DFT results

crystal & space group & system & theory & result & observed \\
\hline
ZrCo$_3$B$_2$ & P6/mmm, no. 191 & under uniaxial strain of +1% in the [11$\bar{2}$0] direction & PET-OMAD-S (machine-learned potential) & lowest q = 0 optical phonon frequency ν$_{opt}$ (minus sign if imaginary) 144.0 cm⁻¹ & - \\
Mg$_2$GeSiO$_6$ & R3, no. 146 & - & rigid-ion Morse (force field) & lowest q = 0 optical phonon frequency ν$_{opt}$ (minus sign if imaginary) 200.1 cm⁻¹ & - \\
boron phosphide (BP) & - & two-dimensional crystal & PBEsol & lowest q = 0 optical phonon frequency ν$_{opt}$ (minus sign if imaginary) 301.3 cm⁻¹ & - \\
antifluorite Mg2Sn & Fm-3m & - & PW91 & lowest q = 0 optical phonon frequency ν$_{opt}$ (minus sign if imaginary) 181.9 cm⁻¹ & - \\
Ga2O3 & R3m & - & PBEsol & lowest q = 0 optical phonon frequency ν$_{opt}$ (minus sign if imaginary) 124.5 cm⁻¹ & - \\
famatinite-type Ga$_3$AlAs$_4$ & - & (100) in-plane biaxial strain of +0.5% & GFN1-xTB (tight binding) & lowest q = 0 optical phonon frequency ν$_{opt}$ (minus sign if imaginary) 58.97 cm⁻¹ & - \\
SrPbZr$_2$O$_6$ & Pmm2, no. 25 & - & SevenNet-l3i5 (machine-learned potential) & lowest q = 0 optical phonon frequency ν$_{opt}$ (minus sign if imaginary) 58.35 cm⁻¹ & - \\
RbH & P63/mmc & - & MS2 & lowest q = 0 optical phonon frequency ν$_{opt}$ (minus sign if imaginary) 55.34 cm⁻¹ & - \\
TaMoS$_4$ & P$\bar{6}$m2, no. 187 & (0001) in-plane biaxial strain of -0.5% & PBE+D3(BJ) & lowest q = 0 optical phonon frequency ν$_{opt}$ (minus sign if imaginary) 27.71 cm⁻¹ & - \\
willemite-II silicon nitride & - & - & PBE & lowest q = 0 optical phonon frequency ν$_{opt}$ (minus sign if imaginary) 276.3 cm⁻¹; average ε$_∞$ 4.707 & Si3N4 (amorphous): electronic permittivity = 3.8 \\
hafnium tetrafluoride (HfF$_4$) & P2/c, no. 13 & - & PBE+D3(BJ) & lowest q = 0 optical phonon frequency ν$_{opt}$ (minus sign if imaginary) 93.00 cm⁻¹ & - \\
MnAlSn & P4/nmm & - & SevenNet-l3i5 (machine-learned potential) & lowest q = 0 optical phonon frequency ν$_{opt}$ (minus sign if imaginary) 99.04 cm⁻¹ & - \\